Simulation summary

compound  symmetry  theory  result
orthorhombic Rb2BiTe2 (rubidium bismuth telluride)  No. 36  r2SCAN+rVV10  mean atoms-in-molecules (AIM) basin volume for Rb 31.0 Å^3; mean atoms-in-molecules (AIM) basin volume for Bi 39.3 Å^3; mean atoms-in-molecules (AIM) basin volume for Te 54.6 Å^3
orthorhombic Gd3UO4Cl4  No. 25  r2SCAN+U  mean atoms-in-molecules (AIM) basin volume for Gd 15.3 Å^3; mean atoms-in-molecules (AIM) basin volume for U 19.1 Å^3; mean atoms-in-molecules (AIM) basin volume for O 12.1 Å^3; mean atoms-in-molecules (AIM) basin volume for Cl 25.3 Å^3
tetragonal ordered Hf3In0.5Al0.5  No. 123  DFT-r2SCAN  mean atoms-in-molecules (AIM) basin volume for Hf 19.8 Å^3; mean atoms-in-molecules (AIM) basin volume for In 26.1 Å^3; mean atoms-in-molecules (AIM) basin volume for Al 21.5 Å^3
tetragonal RuZn3 intermetallic  No. 139  DFT-r2SCAN  mean atoms-in-molecules (AIM) basin volume for Ru 17.4 Å^3; mean atoms-in-molecules (AIM) basin volume for Zn 12.2 Å^3
monoclinic LiTlCdO3 (lithium thallium cadmium oxide)  No. 11  DFT-r2SCAN  mean atoms-in-molecules (AIM) basin volume for Li 3.4 Å^3; mean atoms-in-molecules (AIM) basin volume for Tl 15.7 Å^3; mean atoms-in-molecules (AIM) basin volume for Cd 13.9 Å^3; mean atoms-in-molecules (AIM) basin volume for O 13.8 Å^3
monoclinic Au6InGe2 (gold indium germanide)  No. 12  DFT-r2SCAN  mean atoms-in-molecules (AIM) basin volume for Au 21.4 Å^3; mean atoms-in-molecules (AIM) basin volume for In 18.2 Å^3; mean atoms-in-molecules (AIM) basin volume for Ge 15.8 Å^3
Sr2PtGa3  P63/mmc  DFT-r2SCAN  mean atoms-in-molecules (AIM) basin volume for Sr 18.7 Å^3; mean atoms-in-molecules (AIM) basin volume for Pt 27.2 Å^3; mean atoms-in-molecules (AIM) basin volume for Ga 21.6 Å^3
orthorhombic Nb2V3Mo3 intermetallic  No. 71  DFT-r2SCAN  mean atoms-in-molecules (AIM) basin volume for Nb 16.2 Å^3; mean atoms-in-molecules (AIM) basin volume for V 11.4 Å^3; mean atoms-in-molecules (AIM) basin volume for Mo 18.4 Å^3
monoclinic La4GeSb  No. 11  DFT-r2SCAN  mean atoms-in-molecules (AIM) basin volume for La 29.6 Å^3; mean atoms-in-molecules (AIM) basin volume for Ge 36.4 Å^3; mean atoms-in-molecules (AIM) basin volume for Sb 43.9 Å^3
cubic NbCo4Au intermetallic  No. 216  DFT-r2SCAN  mean atoms-in-molecules (AIM) basin volume for Nb 13.4 Å^3; mean atoms-in-molecules (AIM) basin volume for Co 11.3 Å^3; mean atoms-in-molecules (AIM) basin volume for Au 18.6 Å^3
Hf2MnRh  Fm-3m  DFT-r2SCAN  mean atoms-in-molecules (AIM) basin volume for Hf 13.5 Å^3; mean atoms-in-molecules (AIM) basin volume for Mn 16.4 Å^3; mean atoms-in-molecules (AIM) basin volume for Rh 22.0 Å^3
La2AgGa2  C2/m  DFT-r2SCAN  mean atoms-in-molecules (AIM) basin volume for La 25.2 Å^3; mean atoms-in-molecules (AIM) basin volume for Ag 24.8 Å^3; mean atoms-in-molecules (AIM) basin volume for Ga 26.2 Å^3
triclinic C8H12N2O4  No. 2  r2SCAN+rVV10  mean atoms-in-molecules (AIM) basin volume for C 8.5 Å^3; mean atoms-in-molecules (AIM) basin volume for H 5.2 Å^3; mean atoms-in-molecules (AIM) basin volume for O 16.9 Å^3; mean atoms-in-molecules (AIM) basin volume for N 14.8 Å^3
rhombohedral SrCu4Sb2 (strontium copper antimonide)  No. 166  DFT-r2SCAN  mean atoms-in-molecules (AIM) basin volume for Sr 20.0 Å^3; mean atoms-in-molecules (AIM) basin volume for Cu 13.9 Å^3; mean atoms-in-molecules (AIM) basin volume for Sb 30.1 Å^3
monoclinic Rb4AgAuAs2 (rubidium silver gold arsenide)  No. 12  r2SCAN+rVV10  mean atoms-in-molecules (AIM) basin volume for Rb 28.9 Å^3; mean atoms-in-molecules (AIM) basin volume for Ag 29.4 Å^3; mean atoms-in-molecules (AIM) basin volume for Au 33.5 Å^3; mean atoms-in-molecules (AIM) basin volume for As 37.9 Å^3
Ti5Mn4Ga  P4/mmm  DFT-r2SCAN  mean atoms-in-molecules (AIM) basin volume for Ti 10.5 Å^3; mean atoms-in-molecules (AIM) basin volume for Mn 17.1 Å^3; mean atoms-in-molecules (AIM) basin volume for Ga 18.9 Å^3